{"compound": "wurtzite AlSb", "system": "T = 300 K", "method": "r²SCAN+rVV10", "lattice thermal conductivity within one 100 nm grain (a) [W/(m K)]": 15, "lattice thermal conductivity within one 100 nm grain (b) [W/(m K)]": 15, "lattice thermal conductivity within one 100 nm grain (c) [W/(m K)]": 14}
{"compound": "Hg₂Ge₂AsP₃", "space_group": "C2", "system": "T = 300 K", "method": "r²SCAN", "lattice thermal conductivity within one 100 nm grain (a) [W/(m K)]": 1.1, "lattice thermal conductivity within one 100 nm grain (b) [W/(m K)]": 1.1, "lattice thermal conductivity within one 100 nm grain (c) [W/(m K)]": 1.2}
{"compound": "O3-type NaFeO₂", "system": "T = 600 K", "method": "r²SCAN+U", "lattice thermal conductivity within one 100 nm grain (a) [W/(m K)]": 5.3, "lattice thermal conductivity within one 100 nm grain (b) [W/(m K)]": 5.3, "lattice thermal conductivity within one 100 nm grain (c) [W/(m K)]": 2.6}
{"compound": "YInSe₃", "space_group": "R3m", "system": "T = 300 K", "method": "r²SCAN+rVV10", "lattice thermal conductivity within one 100 nm grain (a) [W/(m K)]": 5.5, "lattice thermal conductivity within one 100 nm grain (b) [W/(m K)]": 5.5, "lattice thermal conductivity within one 100 nm grain (c) [W/(m K)]": 0.90}
{"compound": "MgCd₂Te₃", "space_group": "Cc", "system": "T = 300 K", "method": "r²SCAN+rVV10", "lattice thermal conductivity within one 100 nm grain (a) [W/(m K)]": 1.6, "lattice thermal conductivity within one 100 nm grain (b) [W/(m K)]": 1.5, "lattice thermal conductivity within one 100 nm grain (c) [W/(m K)]": 1.6}
{"compound": "SrAgO₂", "space_group": "C2/m", "system": "T = 600 K", "method": "r²SCAN", "lattice thermal conductivity within one 100 nm grain (a) [W/(m K)]": 2.7, "lattice thermal conductivity within one 100 nm grain (b) [W/(m K)]": 2.1, "lattice thermal conductivity within one 100 nm grain (c) [W/(m K)]": 2.0}
{"compound": "Mn₂InTaO₆", "space_group": "R3", "system": "T = 600 K", "method": "r²SCAN+U", "lattice thermal conductivity within one 100 nm grain (a) [W/(m K)]": 2.3, "lattice thermal conductivity within one 100 nm grain (b) [W/(m K)]": 2.3, "lattice thermal conductivity within one 100 nm grain (c) [W/(m K)]": 2.2}
{"compound": "Na2PdCl4", "space_group": "P4/ncc", "system": "at 300 K", "method": "r²SCAN", "lattice thermal conductivity within one 100 nm grain (a) [W/(m K)]": 0.92, "lattice thermal conductivity within one 100 nm grain (b) [W/(m K)]": 0.92, "lattice thermal conductivity within one 100 nm grain (c) [W/(m K)]": 0.65}
{"compound": "Pd₃P₂S₈", "space_group": "P3̄m1", "system": "T = 300 K", "method": "r²SCAN+rVV10", "lattice thermal conductivity within one 100 nm grain (a) [W/(m K)]": 2.2, "lattice thermal conductivity within one 100 nm grain (b) [W/(m K)]": 2.2, "lattice thermal conductivity within one 100 nm grain (c) [W/(m K)]": 1.4}
{"compound": "Zn₄O₃S", "space_group": "I4̄2m", "system": "T = 300 K", "method": "r²SCAN", "lattice thermal conductivity within one 100 nm grain (a) [W/(m K)]": 10, "lattice thermal conductivity within one 100 nm grain (b) [W/(m K)]": 10, "lattice thermal conductivity within one 100 nm grain (c) [W/(m K)]": 9.1}
{"compound": "InAl4S7", "space_group": "Pmn21", "system": "at 600 K", "method": "r²SCAN", "lattice thermal conductivity within one 100 nm grain (a) [W/(m K)]": 0.89, "lattice thermal conductivity within one 100 nm grain (b) [W/(m K)]": 1.2, "lattice thermal conductivity within one 100 nm grain (c) [W/(m K)]": 1.5}
{"compound": "AlSbSe₄", "space_group": "C2/m", "system": "T = 300 K", "method": "r²SCAN+rVV10", "remark": "metallic, and in good metals electrons carry most of the heat; the lattice part leaves out scattering by electrons, so may be too high", "lattice thermal conductivity within one 100 nm grain (a) [W/(m K)]": 0.70, "lattice thermal conductivity within one 100 nm grain (b) [W/(m K)]": 6.6, "lattice thermal conductivity within one 100 nm grain (c) [W/(m K)]": 5.2}
{"compound": "2H-AgGaO₂", "space_group": "P6₃/mmc", "system": "T = 600 K", "method": "r²SCAN", "lattice thermal conductivity within one 100 nm grain (a) [W/(m K)]": 7.4, "lattice thermal conductivity within one 100 nm grain (b) [W/(m K)]": 7.4, "lattice thermal conductivity within one 100 nm grain (c) [W/(m K)]": 8.1}
{"compound": "Rb6OTe2", "space_group": "P-3m1", "system": "at 300 K", "method": "r²SCAN+rVV10", "lattice thermal conductivity within one 100 nm grain (a) [W/(m K)]": 0.58, "lattice thermal conductivity within one 100 nm grain (b) [W/(m K)]": 0.58, "lattice thermal conductivity within one 100 nm grain (c) [W/(m K)]": 0.48}
{"compound": "defect chalcopyrite CdAl₂S₄", "space_group": "I4̄", "system": "T = 600 K", "method": "r²SCAN", "lattice thermal conductivity within one 100 nm grain (a) [W/(m K)]": 1.8, "lattice thermal conductivity within one 100 nm grain (b) [W/(m K)]": 1.8, "lattice thermal conductivity within one 100 nm grain (c) [W/(m K)]": 1.8}
{"compound": "Cs₃Rh₂F₉", "space_group": "P6₃/mmc", "system": "T = 300 K", "method": "r²SCAN", "lattice thermal conductivity within one 100 nm grain (a) [W/(m K)]": 0.48, "lattice thermal conductivity within one 100 nm grain (b) [W/(m K)]": 0.48, "lattice thermal conductivity within one 100 nm grain (c) [W/(m K)]": 0.62}